When a Cl atom (bonded to Ta, and to Si of the surface; one of 2 alike) of intact adsorbed TaCl5 on adsorbate-free Si(100) with buckled Si-Si dimers in a p(2×2) arrangement (coverage 0.85 per nm²) is calculated with r2SCAN ΔSCF on r2SCAN+rVV10 geometries (remark: not checked against measurements; partly dissociated, with a bond stretched by over 18%; at best metastable, as a reacted form is lower), the Cl 2p3/2 BE shift from the 5-atom average of Cl bonded to Ta in gas-phase TaCl$_{5}$ is -1.51 eV, the Cl 2p3/2 initial-state CLS relative to the Cl bonded to Ta in the free TaCl$_{5}$ molecule, mean of 5 such atoms is 0.45 eV and the screening-induced part of the Cl 2p3/2 core-level shift relative to the average of 5 Cl atoms bonded to Ta in free TaCl$_{5}$ molecules is -1.96 eV.
When a Cl atom (bonded to Hf, and to Ru of the surface; one of 2 alike) of intact adsorbed HfCp2Cl2 on pristine ruthenium (0001) substrate (coverage 0.99 per nm²) is calculated with r2SCAN ΔSCF on r2SCAN+rVV10 geometries (remark: not checked against measurements; partly dissociated, with a bond stretched by over 18%), the core-level Cl 2p3/2 binding-energy shift (relative to Cl bonded to Hf in gaseous HfCp2Cl2, after adding the adsorbate-free surface's work function) is -0.38 eV, the initial-state part of the Cl 2p3/2 shift (relative to Cl bonded to Hf in gaseous HfCp2Cl2, after adding the adsorbate-free surface's work function) is 2.04 eV and the final-state (screening) part of the Cl 2p3/2 shift (relative to Cl bonded to Hf in gaseous HfCp2Cl2, after adding the adsorbate-free surface's work function) is -2.42 eV.
We ran PBEsol ΔSCF on r2SCAN+rVV10 geometries on a Cl atom (in ClP; bonded to P) of the adsorbed product of the step O-H* + O-PCl2* → (O)2PCl* + HCl (earlier: PCl3 binds at O-H and loses Cl as HCl) on amorphous SiO$_{2}$ with 4.1 OH groups/nm² (coverage 0.69 per nm²) (remark: not checked against measurements; one small patch, and a learned potential made the glass; the surface is metastable, as it has a lower form; the product may have lower forms) and found that its ΔBE(Cl 2p3/2) vs. Cl bonded to P in PCl$_{3}$(g) is -1.05 eV.
We ran HSE06 ΔSCF on r2SCAN+rVV10 geometries on a Cl atom (bonded to Cl) of intact adsorbed Cl2 on amorphous HfO2 with 6.7 F per nm² (coverage 0.84 per nm²) (remark: not checked against measurements; one small patch, and a learned potential made the glass; the surface is metastable, as it has a lower form; less sure, as electrons probably drifted into a level that the hole pulls down) and found that its Cl 2p3/2 binding energy shift relative to Cl bonded to Cl in gas-phase Cl$_{2}$ is -1.16 eV.